Calculated properties

Q: What does SG4 give for IrRhSi2 in P21/m (1 + 1 superlattice)?
A: The E_form is -0.86 eV atom⁻¹.

Q: What does r²SCAN give for tetragonal CrFeCoRu in No. 119 ((1+1) SL) (remark: doubtful)?
A: The E_form is 0.11 eV atom⁻¹.

Q: What does r2SCAN+SOC give for BaCa2Zn2CdIn in R3m (1 + 1 superlattice) (remark: doubtful: it includes the strain energy of another functional's geometry)?
A: The E_form is -0.33 eV atom⁻¹.

Q: What does r²SCAN give for tetragonal TiNb2Cd in No. 131?
A: The E_form is 0.10 eV atom⁻¹.